DFT results

compound	case	theory	remark	0 K thermochemical limit for the reaction [eV]
gas-phase dissociative electron attachment e⁻ + SnH2(tBu) → SnH2 + tBu⁻	-	B2GP-PLYP-D3(BJ)//ωB97X-D3(BJ)	not checked against measurements	1.50
the gas-phase dissociative ionization e⁻ + MoCpCl2 → MoCl2 + Cp⁺ + 2 e⁻	-	PBE0-D3(BJ)//ωB97X-D3(BJ)	not checked against measurements	11.99
gas-phase dissociative ionization e⁻ + AlMe(dmae) → Al(dmae)⁺ + CH3 + 2 e⁻	dmae: 2-dimethylaminoethoxo	PBE0-D3(BJ)//ωB97X-D3(BJ)	not checked against measurements	8.56
gas-phase ion-pair formation e⁻ + Nb(NtBu)Cl3 → Nb(NtBu)Cl2⁺ + Cl⁻ + e⁻	-	ωB97M-V//ωB97X-D3(BJ)	not checked against measurements	8.59
F-loss channel forming Hf(OH)2⁻ in DEA to gaseous HfF(OH)2	-	ωB97M-V//ωB97X-D3(BJ)	not checked against measurements	6.46
Cl⁻ formation from gaseous MoCl2 by electron-induced ion-pair dissociation, leaving MoCl⁺	-	ωB97M-V//ωB97X-D3(BJ)	not checked against measurements	8.35
appearance of Br⁺ from gaseous RhClBr under electron impact (co-products: RhCl + 2 e⁻)	-	ωB97M-V//ωB97X-D3(BJ)	not checked against measurements	14.16
gas-phase dissociative electron attachment e⁻ + SnMe2F → SnMeF + CH3⁻	-	CCSD(T)//ωB97X-D3(BJ)	not checked against measurements	1.22
gas-phase dissociative ionization e⁻ + TaMeCl → TaCl + CH3⁺ + 2 e⁻	-	r²SCAN-D4//ωB97X-D3(BJ)	not checked against measurements; includes a large, rough spin-orbit shift; a ground state's spin is unsure	13.34
gas-phase dissociative ionization e⁻ + C3F8 → n-C3F7⁺ + F + 2 e⁻	parent molecule: octafluoropropane	PBE0-D3(BJ)//ωB97X-D3(BJ)	-	14.30
gas-phase dissociative ionization e⁻ + Si(nPr)Cl → SiCl⁺ + nPr + 2 e⁻	-	CCSD(T)//ωB97X-D3(BJ)	not checked against measurements	10.28
H-loss channel forming CFBr2⁻ in DEA to gaseous CHFBr2	-	B2GP-PLYP-D3(BJ)//ωB97X-D3(BJ)	not checked against measurements	1.75
the gas-phase dissociative ionization e⁻ + W(CO)4(OH2) → W(CO)3(OH2) + CO⁺ + 2 e⁻	-	PBE0-D3(BJ)//ωB97X-D3(BJ)	not checked against measurements	15.98
dissociative attachment process e + AlCl(NH2)2 → Cl⁻ + Al(NH2)2 in the gas phase	-	CCSD(T)//ωB97X-D3(BJ)	not checked against measurements	1.72
dissociative attachment process e + MoO2Cl2(OH2) → O⁻ + MoOCl2(OH2) in the gas phase	-	PBE0-D3(BJ)//ωB97X-D3(BJ)	not checked against measurements	4.05
dissociative attachment process e + Ti(O)H → O⁻ + TiH in the gas phase	-	r²SCAN-D4//ωB97X-D3(BJ)	not checked against measurements	5.56